Q: What does DFT-r2SCAN give for NiRhCu6 [P4/mmm, #123]?
A: The bulk modulus is 183 GPa.

Q: What does DFT-r2SCAN give for Ag4TeO5 [C2/c, #15]?
A: The bulk modulus is 66 GPa.

Q: What does DFT-r2SCAN give for Ti5MoBi2 [I4/mmm, #139]?
A: The bulk modulus is 125 GPa.

Q: What does DFT-r2SCAN give for Ca6PtAu [Amm2, #38]?
A: The bulk modulus is 28 GPa.

Task: estimate the r²SCAN+rVV10 result for Cs3BS3 [P2_1/c, #14].
Answer: bulk modulus 18 GPa

Q: What does r²SCAN+rVV10 give for Ba3AlS4Br [Pnma, #62]?
A: The bulk modulus is 45 GPa.

Q: What does r²SCAN+U give for La2CoSnO6 [P21/c]?
A: The bulk modulus is 156 GPa.

Task: estimate the DFT-r2SCAN result for Ba2CuIn3 [Cm, #8].
Answer: bulk modulus 33 GPa

Q: What does DFT-r2SCAN give for RbAu(IO3)4 [C2, #5]?
A: The bulk modulus is 21 GPa.

Task: estimate the DFT-r2SCAN result for Ta4CuSi [I422, #97].
Answer: bulk modulus 224 GPa

Task: estimate the DFT-r2SCAN result for Pd2AuSb [Fm-3m, #225].
Answer: bulk modulus 146 GPa

Task: estimate the DFT-r2SCAN result for LaIrP [I4_1md, #109].
Answer: bulk modulus 138 GPa

Q: What does DFT-r2SCAN give for Y5GeP4 [I4/m, #87]?
A: The bulk modulus is 85 GPa.

Q: What does r²SCAN+rVV10 give for AgNb2Se4S2 [C2/m, #12]?
A: The bulk modulus is 40 GPa.

Task: estimate the r²SCAN+rVV10 result for GdFe(CN)6·4H2O [Cmcm].
Answer: bulk modulus 38 GPa

Task: estimate the DFT-r2SCAN result for TiV4Mo5 [P4/mmm, #123].
Answer: bulk modulus 221 GPa

Q: What does DFT-r2SCAN give for FeAgZn6 [P4/mmm]?
A: The bulk modulus is 109 GPa.

Q: What does DFT-r2SCAN give for Ca5Te3O14 [Cmce, #64]?
A: The bulk modulus is 128 GPa.

Task: estimate the r²SCAN+U result for SrZnCoF6 [P-31c, #163].
Answer: bulk modulus 75 GPa

Q: What does r²SCAN+U give for Ca4Mn3O3(BO3)3(CO3) [P6_3, #173]?
A: The bulk modulus is 114 GPa.

In the lab, Ir (fcc, Fm-3m) shows a bulk modulus of 355 GPa (300 K).
Q: What does DFT-r2SCAN give for Ir [P63/mmc]?
A: The bulk modulus is 378 GPa.

Q: What does DFT-r2SCAN give for Ca2YZn9 [R-3m]?
A: The bulk modulus is 70 GPa.

Task: estimate the DFT-r2SCAN result for HfNbSi2 [Pmc21].
Answer: bulk modulus 177 GPa

Task: estimate the DFT-r2SCAN result for BaPdAsO6 [P312, #149].
Answer: bulk modulus 106 GPa

Task: estimate the DFT-r2SCAN result for Y5CuAl4 [P4/mmm, #123].
Answer: bulk modulus 67 GPa

Task: estimate the DFT-r2SCAN result for GaSnO2F [P4mm].
Answer: bulk modulus 61 GPa

Task: estimate the DFT-r2SCAN result for SmNi2Ge2 [I4/mmm].
Answer: bulk modulus 126 GPa

Task: estimate the DFT-r2SCAN result for TiTa5C6 [C2/m, #12].
Answer: bulk modulus 327 GPa

Task: estimate the DFT-r2SCAN result for AgCrTiS4 [P2].
Answer: bulk modulus 59 GPa

Task: estimate the DFT-r2SCAN result for B6Sb [R-3m].
Answer: bulk modulus 167 GPa

Task: estimate the DFT-r2SCAN result for CaZnIn3 [I4mm, #107].
Answer: bulk modulus 50 GPa

Task: estimate the DFT-r2SCAN result for Na2ZrSe3 [C2/m, #12].
Answer: bulk modulus 39 GPa